- tetragonal Zr₂CoCuSn₂ (#122): r2SCAN+rVV10 formation energy -0.55 eV per atom
- trigonal CaBeO₂ (#152), neutral O vacancy: r2SCAN change of the net moment by a vacancy 0.00 μB
- MnFeGa (Pnma): r2SCAN mean energy of a set of vacancies 1.64 eV
- orthorhombic Ta₃AlC (#63), (130)-oriented surface: r2SCAN (remark: on (130), next to Al and Ta) energy of H2's fragments side by side in r2SCAN -1.90 eV
- tetragonal Y₄GeS₃ (#139), (100)-oriented surface: r2SCAN adsorption energy of whole NH3 in r2SCAN -0.90 eV
- mackinawite (FeS), non-spin-polarized: r2SCAN formation energy -0.31 eV per atom [measured: FeS (α, iron-rich pyrrhotite): formation enthalpy = -100 kJ/mol]
- tetragonal Lu₂BiO₂ (#139), (001)-oriented surface: r2SCAN surface energy 0.98 J/m²
- rhombohedral K₄CaF₆ (#167): HSE06 calculated least direct gap 8.39 eV
- orthorhombic RbGdCdSe₃ (#63), (130)-oriented surface: r2SCAN+rVV10 surface energy 0.46 J/m²
- Sc2Hf3N4 (C2/m), (20-3) surface: r2SCAN work function 2.70 eV
- orthorhombic Ta₃Al (#63), (110)-oriented surface: r2SCAN (remark: on (110), next to Ta) barrier to splitting adsorbed H2O in r2SCAN 0.39 eV, energy of H2O's fragments side by side in r2SCAN -2.60 eV, transition-state energy for splitting H2O in r2SCAN -0.667 eV
- orthorhombic Li₂SnTeO₆ (#34): r2SCAN net magnetic moment 0.00 μB per atom
- Ga2TeS2 (Cc): r2SCAN+rVV10 bulk modulus 38 GPa
- monoclinic CuAlTeS (#9), (010)-oriented surface: RPBE adsorption energy of H by RPBE 0.59 eV
- cubic In₄GeSe₄ (#205): r2SCAN+rVV10 density 5.68 g/cm³, energy above competing phases 6 meV/atom, cohesive energy 3.40 eV/atom
- hexagonal Lu₅Ga₃ (#193), (21-31)-oriented surface: r2SCAN surface energy 1.35 J/m²
- trigonal Ta₂CTe₂ (#164): LDA net magnetic moment 0.00 μB per atom
- orthorhombic Y₂ScIn (#63): r2SCAN largest atomic moment 0.58 μB, magnetisation 0.20 T, size of the spin polarisation at Fermi level 67 %, lead of parallel spins over the best other order 7 meV per magnetic atom
- CrCoPt2 (P4/mmm): r2SCAN density 14.92 g/cm³, energy above competing phases 46 meV/atom, cohesive energy 5.17 eV/atom, states at Fermi level 0.59 per eV per atom
- Hg2MoO3(SeO3) (Pbcm): r2SCAN net magnetic moment 0.00 μB per atom
- monoclinic Ti₉In₃O₂ (#12): r2SCAN density 6.10 g/cm³, energy above competing phases 37 meV/atom, cohesive energy 4.90 eV/atom, states at Fermi level 0.51 per eV per atom
- triclinic Zn₃Al₂Te₆ (#1): r2SCAN+rVV10 net magnetic moment 0.00 μB per atom
- orthorhombic MoRuP (#62): LDA repulsion by spin fluctuations μₛ 0.55
- orthorhombic Tm₃Pd₄Ge₄ (#71), (121)-oriented surface: r2SCAN work function 4.06 eV